Calculations on a surface Si atom (bonded to 4 Ni, and to N of the adsorbate; level with the adsorbate-free surface's top heavy atom) beside intact adsorbed pyrrole on NiSi(010) (clean surface, Pnma indexing, b = shortest axis) (coverage = 0.89/nm2) with r2SCAN+rVV10 (remark: the thin slab distorts; the surface is metastable, as it has a lower form) yield a d_min(Si–Ni) of 2.28 Å, a longest Si-Ni bond distance of 2.37 Å and a Si(surface)-N(adsorbate) bond distance of 2.00 Å.